Ce<sub>3</sub>Ni<sub>2</sub>B<sub>2</sub>N<sub>3</sub> (space group I4/mmm), -1% biaxial strain parallel to (001) by PET-OMat-S (machine-learned potential) → energy relative to the unstrained structure 2.450 meV atom⁻¹, average in-plane stress (σ<sub>xx</sub> + σ<sub>yy</sub>)/2 (tensile > 0) -3.120 GPa
Ag5Cu3 (space group P2/m), +0.8% biaxial strain in the (001) plane by r2SCAN+SOC → calculated bandgap 0.0 eV